With MACE-MPA-0 (machine-learned potential), we obtain for Be2CrCo (space group Fm-3m) (remark: without LO-TO splitting) a highest zone-center phonon of 524 cm⁻¹.
With PBE, we obtain for TiPtAl2 (space group Fm-3m) (under uniaxial strain of -0.5% in the [110] direction) a density of 8.120 g/cm³, a mean distance to the nearest neighbour of 2.697 Å, a shortest distance from Al to its first shell of neighbours of 2.696 Å, a longest distance from Al to its first shell of neighbours of 2.708 Å and a mean transverse strain of 0.167 %.
Calculations on AuCo4In3 (space group P-6m2) (at 2.5 GPa) with PBE yield a magnetic moment of 0.86 μB per atom.
With LDA, we obtain for Au2CuSn3 (space group Cm) (remark: doubtful) a density of states within about 0.4 eV of the Fermi level of 0.377 states/eV per atom.
With PBE, we obtain for LaYAl2O6 (space group P4/mmm) (+1.5% biaxial strain in the (001) plane) a strain normal to the (001) plane of -0.990 %.
With GW (G₀W₀@PBE), we obtain for MgHgZnS3 (space group P3m1) (-2.4% biaxial strain parallel to (0001), zero out-of-plane strain) a computed band gap of 1.71 eV.
With PBEsol, we obtain for AuCdSn2 (space group P-3m1) (under biaxial strain of +3% in the (10-10) plane) a lattice constant c of 5.777 Å, a density of 9.030 g/cm³, a mean distance to the nearest neighbour of 2.837 Å, a shortest distance from Sn to its first shell of neighbours of 2.820 Å, a longest distance from Sn to its first shell of neighbours of 3.112 Å and a strain normal to the (10-10) plane of -3.199 %.
Calculations on TiMoAl (space group P3m1) (on the lattice of TiCoAl) with PBEsol yield a density of states within about 0.2 eV of the Fermi level of 1.095 states/eV per atom and a mean Fermi velocity of 2.296 10⁵ m/s.